Crystal  Space group  Case  Theory  Result
CaLa2O4  Fd-3m  using the CaY2O4 cell parameters  r²SCAN  computed minimum direct energy gap 4.188 eV
Ge3Si6C  R3m  +2% biaxial strain in the (0001) plane, other dimensions held  PBEsol  computed bandgap 0.00 eV
YNi2Mg3  P6/mmm  -  HSE03  mean atomic volume 18.7 Å^3/atom
Sc3TiP2  P63/mmc  at 6 GPa  MACE-MPA-0 (machine-learned potential)  mean atomic volume 19.2 Å^3/atom
Ir8Li3ZnGe4  I4/mmm  -  LDA (VWN)  computed bandgap 0.00 eV
TaZr2C  Cmmm  -  PET-OMat-S (machine-learned potential)  lowest ω_opt(Γ) (< 0 if imaginary) 129.2 1/cm
Ag3CuBr8  R-3m  -  revTPSS  mean atomic volume 25.2 Å^3/atom
ordered MgS0.25Se0.5Te0.25  C222  +1.6% axial strain in the [001] direction  TASK  computed minimum direct energy gap 4.461 eV